PET-OMat-S (machine-learned potential) predicts that the tantalum nickel aluminum germanide TaNi₂Al₂Ge (space group #139) has a ΔEf of -0.38 eV/atom. MGGAC predicts that the Ta-In compound Ta₇In (space group #65) (at 9 GPa) has a calculated band gap Eg of 0.00 eV. PET-OMat-S (machine-learned potential) gives Y2IrCo3 (space group R-3m) a volume per atom of 15.9 Å3/atom. SCAN predicts that the nickel oxide NiO (space group #64) (on the lattice of CuO) has a magnetic moment of 1.00 μB/atom. DSH predicts that CdSrSc4O8 (space group P-31m) has a calculated Eg (direct) of 2.938 eV. DFT-PBEsol predicts that the barium palladium antimonide BaPdSb₂ (space group #63) has a volume per atom of 27.4 Å3/atom. DFT-r2SCAN predicts that the barium molybdenum selenide BaMoSe₃ (space group #194) (at 2 GPa) has a calculated band gap Eg of 0.00 eV. DFT-PBEsol predicts that K5AuP2 (space group R-3m) has a ΔEf of -0.36 eV/atom. SCAN0 gives C18H4I4N4S4 (space group P-1) a calculated band gap Eg of 3.05 eV. DFT-r2SCAN predicts that Ag₄Cd₂Sn₂SOTe₆ (space group #8) has a volume per atom of 29.8 Å3/atom. DFT-HSE06 gives the gadolinium nickel oxide GdNiO₂ (space group #123) (at 8 GPa) a calculated band gap Eg of 0.00 eV. DFT-HSE06 predicts that RuB (space group P-6m2) (at 6 GPa) has a calculated band gap Eg of 0.00 eV.